Calculated properties

clean (10-10) facet of GaN, ordered monolayer of the phosphonic acid C12H11O3P (R-PO(OH)2 → RPO3H* + H*, R = biphenyl-4-yl, H* on a surface anion), 4.06 molecules per nm², 2 per cell; BEEF-vdW on rev-vdW-DF2 geometries (remark: not checked against measurements; protons moved, so the layer isn't quite the equation's product); monolayer formation energy per molecule from the uncoated substrate and the vapor (negative values favorable) -4.44 eV
cyclo[C(CH3)CH2CH2CHCH]* → MeCpH* + H* on Rh(100), MeCpH: 1-methylcyclopentadiene; RPBE//rev-vdW-DF2; energy barrier for the surface reaction from the adsorbed initial state 0.34 eV
WSe2 (space group P63/mmc), 2H polytype, in shear on (0001) along [1-100], other stresses relaxed; optB88-vdW (remark: not checked against measurements); critical engineering shear strain at the stress peak 4.4 %
a Si dangling bond (backed by two Si and one O) near the interface of Al2O3 on Si(001), 0.6 Å into the Si from interface 2, the lower (001) face of Si against Al2O3, total charge 0, reaction: Si-F + H2O → Si-OH + HF; r2SCAN+rVV10 (remark: one path at one site in one model; an end point may not be fully relaxed; not checked against measurements); initial-state energy relative to the isolated neutral passivated site and gas-phase H2O -1.23 eV; E(TS) w.r.t. isolated passivated site (q = 0) + gas-phase H2O 0.71 eV
thermal ALD of Cu on Cu(111) from [Cu(Me-amd)]2, then H2, doses: 10 Pa for 2 s then 100 Pa for 10 s, with 5 s purges, Me-amd: N,N'-dimethylacetamidinate; a mean-field microkinetic model on rev-vdW-DF2 (worse than guessing on published processes) (remark: this model missed its lab check; the precursor already loosens a ligand as it lands; the model has no sink for the precursor's carbon, so any that stays limits growth); minimum temperature of the ALD window, scanned from 50 to 400 °C 50 °C
Ga-substituted Pbca ZrO2 (antipolar orthorhombic), Ga/(all cations) = 12.5%, compensating O vacancy site fraction = 3.12%, clamped to the polar phase's (111) plane at -2% biaxial strain, in its own lowest orientation, one quasi-random Zr28Ga4O62 cell; DFT-LDA (remark: not checked against measurements); shortest lattice parameter of the pseudocubic cell 4.954 Å; pseudocubic lattice parameter b_pc, with a_pc ≤ b_pc ≤ c_pc 5.002 Å; long-axis lattice parameter of the pseudocubic cell 5.142 Å
monoclinic HfO2 (space group P21/c, No. 14), Hf-site Sc complexed with an O vacancy, charge -1, on the O site with 4 Hf at 2.14 to 2.25 Å, atom: O with 2 Hf at 2.02 to 2.10 Å and 1 Sc at 2.06 Å, 2.1 Å from the defect; HSE06 ΔSCF on r2SCAN geometries (remark: such values missed their lab check); O 1s core-level shift relative to the same site in the perfect crystal -0.59 eV; O 1s XPS chemical shift vs. the mean of all oxygen sites in the defect-free crystal -0.85 eV
H-covered Si(110) with one adatom bound to each topmost Si, etch step (*Si)(*SiH)SiF2 + HF(g) + HF(g) → (*Si)SiF3 + *SiH2 + HF(g) (HF breaking the Si-Si chain bond, with a second HF as the proton's relay; once the site has reacted with 1 HF), 1.25 nm² cell; rev-vdW-DF2//r2SCAN+rVV10 (remark: not checked against measurements); E_coads (both molecules before reaction, negative when bound) -0.65 eV; reaction energy from separated reactants to separated products at the most favorable site found -0.72 eV
clean W(110), one impact of a neutral 5 eV F atom, incident along the normal, on a line that passes 0.87 Å from W at the top and 0.84 Å from W 2.1 Å below the top, slab at 0 K, at the moment of the greatest force on the projectile; RPBE on r2SCAN geometries (remark: not checked against measurements; one trajectory, not a mean); potential energy with respect to the substrate at rest and the projectile at infinite separation 3.12 eV
C2H6 adsorbed at the bare (0001) face of β-Si3N4, coverage 0.67 per nm², intact; rev-vdW-DF2//r2SCAN+rVV10 (remark: not checked against measurements; the surface is metastable, as it has a lower form; at best metastable, as a reacted form is lower in r2SCAN+rVV10); energy of adsorption, negative when adsorption is favorable -0.46 eV
a shorted capacitor of polar (Pca21) Hf0.5Zr0.5O2 (001) between Ta-ended TaN(111) electrodes, 8 cation planes thick, ordered alloy, rock-salt TaN strained to fit the film, abrupt single-domain model, polarization counted from cubic fluorite, with 1/2 F added for each outermost cation at its top interface, polarized away from the top interface, planes counted from the interface that the polarization points away from; r2SCAN+rVV10 (remark: not checked against measurements; an electrode reconstructed); LDOS at E_F (cation plane 7) 0.0075 per eV per cation; LDOS at E_F (cation plane 8) 0.17 per eV per cation
C (space group Fd-3m, No. 227), substitutional N complexed with substitutional S, charge +2, spin 1/2, about C3v symmetry, nucleus: C with 3 C at 1.52 to 1.53 Å and 1 S at 1.68 Å, 2.95 Å from the atom with the most spin, mean of 3 alike; HSE; ¹³C Fermi contact term a -6.59 MHz; dipolar ¹³C hyperfine coupling constant T (A∥ = a_iso + 2T) 1.43 MHz; Voronoi atomic spin population ρ 0.005 electrons; s contribution to the site's PAW-sphere spin magnetisation -0.001 electrons; spin-up minus spin-down p occupation in the atom's PAW sphere -0.007 electrons
gaseous MoF3(NH2), name: amidotrifluoromolybdenum; binary-encounter-Bethe (BEB) theory on G0W0 levels//ωB97X-D3(BJ) (remark: not checked against measurements); total ionization cross section at an incident electron energy of 10 eV 0.0806 Å²; total ionization cross section at an incident electron energy of 12 eV 0.315 Å²; total ionization cross section at an incident electron energy of 15 eV 0.859 Å²; total ionization cross section at an incident electron energy of 20 eV 2.87 Å²; total ionization cross section at an incident electron energy of 30 eV 6.16 Å²; total ionization cross section at an incident electron energy of 50 eV 9.37 Å²
Al4Sb3As (space group P-43m, No. 215), As-site P, an ordered alloy, with the pure elements as reservoirs; HSE (remark: not checked against measurements); ΔH_f (E_F = E_VBM + E_g/2) -0.04 eV; defect charge state q (E_F at midgap) 0.00 e; defect formation energy ΔH_D,q (q = 0, E_F = E_V) -0.04 eV
indium zinc oxide (amorphous, 1 In per 5 Zn), Zn atom (bonded to 4 O; 3.98 Å from the defect) at an O vacancy holding two H (charge 0; as two H on metals; the missing O was bonded to 4 Zn; nearest metals Zn at 1.9 Å, Zn at 1.9 Å, Zn at 2.3 Å, Zn at 2.4 Å and Zn at 3.1 Å); r²SCAN (remark: such values missed their lab check; a learned potential made the glass); C_Q (e²qQ/h) of ⁶⁷Zn 21.9 MHz; EFG asymmetry parameter η 0.73
ferroelectric Pca2_1 HfO2(111) film sandwiched between Ru(0001) electrodes under short-circuit conditions, 6 cation planes thick, hcp Ru strained to fit the film, abrupt single-domain model, polarization counted from cubic fluorite, with 1/2 O removed and 1/2 F added for each outermost cation at its top interface, polarized toward the top interface; HSE06 band edges on the r2SCAN+rVV10 line-up (remark: this method missed its lab check); electron barrier height for polarization directed away from the interface 2.50 eV; Schottky barrier for electrons Φ_Bn (P toward the contact) 2.63 eV; hole barrier Φ_h at the interface with negative bound polarization charge 3.59 eV; Φ_p (P pointing toward the interface) 3.46 eV
amorphous oxide with a metal composition of In:Ga:Zn = 5:1:6, O atom (bonded to 2 In and 2 Zn; 2.93 Å from the defect) at an O vacancy (charge 0; the missing O was bonded to 4 Zn; nearest metals Zn at 1.5 Å, Zn at 1.6 Å, Zn at 1.7 Å, Zn at 2.9 Å and Zn at 3.2 Å); HSE06 on r2SCAN geometries (remark: such values missed their lab check; a learned potential made the glass); ¹⁷O NMR quadrupolar coupling parameter C_Q -1.79 MHz
Ti(N(CH3)2)2Cp adsorbed on Si/Ti-terminated C54-TiSi2(131) (axes a < b < c); optB88-vdW//rev-vdW-DF2 (remark: the same calculation in rev-vdW-DF2 missed its lab check); formation energy relative to Ti(s), CH4(g), NH3(g) and H2(g) 4.17 eV
Ag in place of one Ru atom 0.3 Å below the Ru(10-11) surface; RPBE on rescaled rev-vdW-DF2 geometries (remark: the same calculation in rev-vdW-DF2 missed its lab check on pure metals); Ag-for-Ru substitution energy vs. solid silver and ruthenium 0.31 eV; segregation energy relative to the equivalent site 4.4 Å below the surface (negative if this site is favored) -1.52 eV
Mn at the symmetric Σ9 (114)[1-10] tilt GB in Ir (fcc), substituting for Ir, 0.8 solute atoms per nm²; PBEsol + Landauer transport (remark: the same calculation in r2SCAN missed its lab check on pure metals' clean boundaries; a lower structure may exist; what a magnetic solute adds depends strongly on the functional; may not be converged); increase in resistance-area product over the clean boundary 0.027 fΩ m²; areal resistance 0.570 fΩ m²; mean electron reflection probability 54.0 %; G/A (Landauer) 0.9472 ×10¹⁵ S/m²
hcp Ti, He_i diffusion, path: the lowest for long-range travel; r²SCAN; migration energy 0.34 eV
yttrium-doped cubic SrTiO3 (space group Pm-3m), 3.7% Sr-site substitution, 6.2×10²⁰ cm⁻³, periodic array of neutral dopants, at the undoped r2SCAN lattice; r²SCAN (remark: the same calculation in HSE06 missed its lab check; forms that distort the whole host were lower); relative SOC correction to m_opt for the undoped host with rigid bands at the same electron concentration n 2 %
F⁻-assisted H2O2 oxidation of the Si–H bond in SiF3-H in water, 3 further explicit waters, etchant at 1 mol/L, its parts already together, multistep oxidation; ωB97M-V/C-PCM//B3LYP-D4 (remark: this method missed its lab check); Gibbs free energy of the reactant complex relative to the separated reactants at 25 °C 18.0 kJ/mol; free energy of intermediate 1 (adduct) at 25 °C with respect to the separated reactants 8.2 kJ/mol; ΔG‡ of TS2 (Si–O bond making with H transfer, 25 °C) measured from the separated reactants 26.1 kJ/mol; free energy of intermediate 2 (an adduct) with respect to the isolated reactants at 25 °C -1.5 kJ/mol; relative Gibbs energy of TS3 (Si-O scission, 25 °C, separated reactants = 0) 4.7 kJ/mol; Gibbs free energy of the third intermediate (adduct) relative to the separated reactants at 25 °C -4.9 kJ/mol
NiAl (space group Pm-3m, No. 221), Al-site Os; r²SCAN (remark: not checked against measurements); solution energy of Os relative to bulk Os and bulk Al 2.67 eV
amorphous ZrF4 (a-ZrF4), reaction Zr* + NH3(g) → Zr(NH3)* at a top Zr atom (originally bonded to 6 F), 1.39 nm² cell; r2SCAN+rVV10 (remark: not checked against measurements; one site of one small amorphous model); reaction energy of the ligand's uptake -1.50 eV
amorphous In-Ga-Zn oxide (In:Ga:Zn = 2:1:3), O atom (bonded to 1 In, 1 Ga and 1 Zn; 3.88 Å from the defect) at an O vacancy holding one H (charge +1; as H on metal; the missing O was bonded to 1 In and 2 Zn; nearest metals Zn at 1.8 Å, In at 2.0 Å, Zn at 2.6 Å, Zn at 3.4 Å and Zn at 3.4 Å); LAK on r2SCAN geometries (remark: such values missed their lab check; a learned potential made the glass); ¹⁷O NMR quadrupolar coupling parameter C_Q 4.64 MHz
indium gallium oxide (amorphous, 1 In per 2 Ga), O atom (bonded to 1 In and 2 Ga; 3.14 Å from the defect) at an O vacancy with one H 3.4 Å away (charge +1; as H on metal; the missing O was bonded to 1 In and 3 Ga; the metals nearest to the vacant site are Ga at 1.8 Å, Ga at 2.0 Å, Ga at 2.2 Å, In at 2.7 Å and Ga at 3.3 Å); HSE06 on r2SCAN geometries (remark: such values missed their lab check; a learned potential made the glass); ¹⁷O NMR quadrupolar coupling parameter C_Q 5.65 MHz
α-cristobalite SiO2(101) with 4.9 single silanols per nm², band of the O-H stretch of weakly hydrogen-bonded OH bonded to Si (the lower in wavenumber of 2 such; 4 modes per cell) at the reacting site after the step O-MoOCl3* + NH3 → O-MoOCl2(NH2)* + HCl (earlier: MoOCl4 binds at O-H and loses Cl as HCl), 1.6 nm² cell; r2SCAN+rVV10 (remark: such values missed their lab check in r2SCAN+rVV10; the product may have lower forms); lowest harmonic normal-mode frequency within the band 3665 cm-1; max. harmonic freq. in the band 3733 cm-1; harmonic wavenumber ν̃ probed by a surface-normal electric field 3670 cm-1; harmonic vibrational frequency (E ∥ surface) 3703 cm-1
gas-phase negative ion formation via e⁻ + TaF4(NCO) → TaF3(NCO)⁻ + F; CCSD(T)//ωB97X-D3(BJ) (remark: not checked against measurements); thermochemical onset at 0 K 3.84 eV
ZrC (space group Fm-3m), Mo migration by the vacancy mechanism, on Zr's site, paired with a vacancy of Zr; r²SCAN (remark: this method missed its lab check; a lower path may be missing); Q at fixed vacancy concentration 4.82 eV
amorphous Si-O-C network in which 9% of the atoms are C and none are H (model stoichiometry Si42C10O64), reaction Si-C + HCl → Si-Cl + H-C of one molecule with one Si-C bond, at one 1.97 Å bond picked for a low transition state, with the attacked Si bonded to 2 O and 2 C, and the leaving C to 4 Si at angles of 84°, 104° and 129° to the bond, with the molecule beside it, before it reacts; r2SCAN+rVV10 (remark: the glass is a bond-switching model); d(Si–C) between the attacked and leaving atoms 1.98 Å; r(Si_attacked–Cl_molecule) 3.97 Å; distance between the Cl of the molecule and the transferred H 1.29 Å; separation between the departing carbon and the hydrogen being transferred 4.14 Å
the aqueous reaction H2O + Si(OH)3(SiH2SiH3) → Si(OH)4 + Si2H6, undissociated molecules at 1 mol/L in pure water, no explicit solvent; PBE0-D3(BJ)/SMD//B3LYP-D4 (remark: checked against only a few measurements); Gibbs free energy of reaction at 25 °C -107.1 kJ/mol